We ran BEEF-vdW on the (010) face of KMnF₄ in P2₁/c (film 11.5 angstroms in thickness) and found that its ionization energy is 5.65 eV.
We ran HSE06+D3 on Ag2CdP2S6 in C2/c and found that its V/N is 21.8 A^3/atom.
When neutral Va_P (site 3 of 4) in In₅NP₄ in Cm (periodic cell with 30 atoms) is calculated with r²SCAN, the average outward relaxation of the first-neighbor shell around the defect is -0.247 angstrom and the maximum change in position of a host atom is 0.411 angstrom.
We ran HSE on the (100) face of SrNiGeN in P4/nmm (film 5.6 angstroms in thickness) and found that its calculated band-gap energy is 0.00 eV.
When Sn substituting for Al in UAl3 in Pm-3m (1 in 24) is calculated with mBEEF (remark: not the ground state), the density of states N(E) averaged over approximately EF ± 0.4 eV is 1.425 states/eV per atom, the near-EF spin polarization is 59.58 % and the largest on-site spin moment is 2.119 Bohr magnetons.
When Ga substituting for Al (next to 2 Al, 4 B and 8 Ru) in Ru4Al3B2 in P4/mmm (1 in 12) is calculated with r2SCAN+SOC, the density of states N(E) averaged over approximately EF ± 0.4 eV is 0.265 states/eV per atom.
We ran r²SCAN on Ti_Ni in CuAl2-type Ta₂Ni (1 out of 8) and found that its a is 6.232 angstrom, its unit cell dimension c is 4.871 angstrom, its doped-site bond distance d_avg, averaged over the 10 nearest neighbours is 2.674 angstrom and its atomic volume change ΔΩ/Ω0 is 2.019 %.
We ran r²SCAN on Zr4NiGa in I422 and found that its formation energy per atom is -0.39 eV/atom.